Computed values

formula  space group  method  remark  result
triclinic C5H7N3O2  P-1, no. 2  r2SCAN+rVV10  -  average electron effective mass 3.20 m_e
orthorhombic Au5 La6 Zn1  Immm, no. 71  r2SCAN meta-GGA  -  bare intraband plasma frequency ħω_p 4.29 eV; minimum unscreened plasma energy over polarizations 4.02 eV; energy of the lowest plasmon mode 11.81 eV; LSPR quality factor −ε′/ε″ (λ = 633 nm) 0.32; solar-weighted absorptance of an optically thick sample 37 %; daylight transmittance of a 10 nm film 31 %
Ba2B10O17  P-1  r2SCAN meta-GGA  -  E_hull 0.0 meV per atom; cohesive energy Ec 6.71 eV/atom; crystallographic density Dx 3.47 g cm⁻³
beta-uranyl sulfate  P2_1/c, no. 14  r2SCAN meta-GGA  -  hole effective mass at 13° from the normal to the ab plane 5.2 m_e; hole effective mass along the b axis 6.6 m_e; effective hole mass along a direction 13° from the a axis 10 m_e
Ca2NiIO6  P21/c  HSE06 hybrid DFT  -  calculated lowest direct bandgap 2.26 eV
monoclinic Na2SiO2(OH)2·5H2O  P2_1, no. 4  r2SCAN+rVV10  -  band gap pressure coefficient 137 meV/GPa; calculated slope of Eg versus the natural logarithm of volume -5.19 eV; calculated change in the smallest direct energy gap per unit volumetric strain -5.21 eV; bulk modulus −V(∂P/∂V) 37.8 GPa
tetragonal Sb1 Ta1 Ti1  I4/mmm, no. 139  r2SCAN meta-GGA  -  mean Bader atomic volume of titanium 12.2 Å³; mean Bader atomic volume of tantalum 17.8 Å³; mean Bader atomic volume of antimony 28.6 Å³
tetragonal F10 K4 Mg3  I4/mmm, no. 139  HSE06 hybrid DFT  -  calculated lowest direct bandgap 9.28 eV; calculated energy gap including spin-orbit interaction 9.08 eV
CaZn2In2  I4/mmm  r2SCAN meta-GGA  -  bulk modulus B 56 GPa
trigonal Pd1 Rh2  P-3m1, no. 164  r2SCAN meta-GGA  -  mean Bader atomic volume of rhodium 14.0 Å³; mean Bader atomic volume of palladium 14.3 Å³
trigonal Nd1 Np1 O6 Sc1  P-31c, no. 163  HSE06 hybrid DFT  4f levels left out  calculated band gap 3.89 eV
monoclinic F6 Mo1 Na2 Tl1  P2_1/c, no. 14  r2SCAN+U shifted to the HSE06 gap  -  photon energy hν at the 1 per micron onset of direct absorption 3.57 eV; calculated blueshift of the absorption onset from the bandgap 0.38 eV; photon energy hν at the 10 per micron onset of direct absorption 5.47 eV; absorption coefficient at 589 nm from direct transitions 0.00 per μm; ideal solar cell efficiency for a 0.5 μm thick absorber with direct absorption only 1.0 %
orthorhombic Cr1 F6 Fr1 V1  Imma, no. 74  r2SCAN+U  -  charge-current spin polarization Pj 100 %
hydroboracite (CaMgB6O8(OH)6·3H2O)  -  r2SCAN meta-GGA  -  conduction-band density-of-states effective mass 0.59 m_e; conduction-band effective DOS at room temperature 1.1e+19 cm^-3; energy offset of the second conduction band from the first 1.01 eV; effective hole mass 4.6 m_e; hole density-of-states effective mass 3.9 m_e; effective density of states in the valence band at room temperature 1.9e+20 cm^-3
monoclinic Mg3 Mn1 Se4  P2/c, no. 13  r2SCAN meta-GGA  -  occupation n_3d per Mn atom 5.3; mean energy of the filled manganese 3d states measured from the valence band edge -2.90 eV; occupation n_4p per Se atom 5.4; mean energy of the filled selenium 4p states measured from the valence band edge -2.67 eV
TlMnFe2Cl8  P1  HSE06 hybrid DFT  -  calculated band gap 1.50 eV
monoclinic Ca5 Zn4  P2_1/c, no. 14  r2SCAN meta-GGA  -  Ca 3d contribution to N(EF) in states per eV per Ca atom 0.79; Zn 3d contribution to N(EF) in states per eV per Zn atom 0.005
CaY2Cu6  P6/mmm  r2SCAN meta-GGA  -  interband contribution to ε2 at 3 eV 9.1; interband contribution to ε2 at 5 eV 4.2
CaPt3AuB  P6/mmm  r2SCAN meta-GGA  -  mean Bader atomic volume of calcium 13.4 Å³; mean Bader atomic volume of platinum 19.8 Å³; mean Bader atomic volume of gold 21.0 Å³; mean Bader atomic volume of boron 6.0 Å³
Pd2Cu2P  Ccc2  r2SCAN meta-GGA  -  mean atomic volume 13.6 A^3/atom
tetragonal Ag4 La5 Ru1  P4/mmm, no. 123  r2SCAN meta-GGA  -  elastic constant C11 75.2 GPa; elastic constant C12 40.9 GPa; elastic constant C13 51.9 GPa; elastic constant C33 81.5 GPa; elastic constant C44 8.2 GPa; elastic constant C66 16.8 GPa
orthorhombic Al1 La1 Y2  Immm, no. 71  r2SCAN meta-GGA  -  interband contribution to ε2 at 0.5 eV 46; interband contribution to ε2 at 0.75 eV 28; interband contribution to ε2 at 1 eV 28; interband contribution to ε2 at 1.25 eV 38; interband contribution to ε2 at 1.5 eV 27; interband contribution to ε2 at 2 eV 22
DyMo6Se8  R-3  r2SCAN meta-GGA  -  mean net atomic charge of Dy from Bader analysis 1.93 e; mean net atomic charge of Mo from Bader analysis 0.82 e; mean net atomic charge of Se from Bader analysis -0.85 e
triclinic C12H12BIN2O3  P-1, no. 2  HSE06 hybrid DFT  -  calculated band gap 3.55 eV